Simulation summary

wurtzite AlN (P63mc), Si on Al's site next to Y on Al's site, charge 0, C1 symmetry | RPBE at r2SCAN's lattice | mean distance from Si to 3 N neighbours (for the defect's Si): 1.797 Å